Simulation summary

Compound, Symmetry, Theory, Remark, Heat of formation [eV per atom]
NiCuAg3, No. 8, SCAN, doubtful: it includes the strain energy of another functional's geometry, 0.20
Ta2Ti3C2N3, No. 156, PBEsol, -, -0.99
SrMg3Pd2, No. 191, PET-OMat-S (machine-learned potential), -, -0.52
ZnGa2SiAsP3, Cm, RPA@r2SCAN, -, -0.43
PdAuCu2, No. 160, N12, -, -0.03
Y3BiO4Se2, No. 38, HSE06, -, -2.68
HfSi3C4, P-4m2, r2SCAN, -, -0.20
CuBiTe, No. 31, SevenNet-0 (machine-learned potential), doubtful: it relaxed to a cell whose proportions differ from the given one's by over 8%, 0.00
ordered Zr2Fe2Al0.5Ga0.5, No. 12, PBEsol, -, -0.38
HfZrTiS6, No. 8, LDA, doubtful: it includes the strain energy of another functional's geometry, -1.58
PtCuAgZn, No. 99, r2SCAN, -, -0.18
MoRh, No. 11, optB86b-vdW, -, -0.21